Calculated properties

Compound & Space group & Case & Theory & Remark & Ionization potential [eV] \\
\hline
MoSeTe & P6$_3$mc & two-dimensional (2D) nanosheet, 1 layer & rev-vdW-DF2 & doubtful & 4.99 \\
Na4SnSe4 & P-421c & (101) surface, 10.8 Å film & DFT-PBEsol & - & 4.70 \\
RhAgRb$_2$Cl$_6$ & - & slab model of the (10$\bar{1}$0) surface, about 12 Å thick (on the ordered crystal's own axes), with K for the outermost Rb & DFT-PBEsol & - & 5.03 \\
GaSc$_3$Y$_2$N$_6$ & C2/m & (100) facet, 13.7 Å film & vdW-DF2 & - & 3.49 \\
AuI & C2/m & two-dimensional (2D) nanosheet, 2 layers & rVV10 & - & 4.89 \\
Sn$_2$Ge$_3$C & P3m1 & (11$\bar{2}$0) facet, 7.9 Å film & MGGAC & - & 4.76 \\
ZnBr$_2$ & - & two-dimensional (2D) nanosheet & r2SCAN+D3(BJ)-ATM & - & 7.30 \\
BaV2F12 & P1 & sheet, 1 layer & vdW-DF & - & 9.97 \\